the yttrium cobalt boride YCoB2 in Pnma, no. 62 was studied in r2SCAN shifted to the HSE06 gap, where its refractive index at 589 nm (along a) equals 4.39, its refractive index at 589 nm (along b) equals 5.09 and its refractive index at 589 nm (along c) equals 4.95.
LiRb2PS4 in Fddd, no. 70 was studied in r2SCAN+rVV10 shifted to the HSE06 gap, where its refractive index at 589 nm (along a) equals 1.98, its refractive index at 589 nm (along b) equals 1.96 and its refractive index at 589 nm (along c) equals 1.95.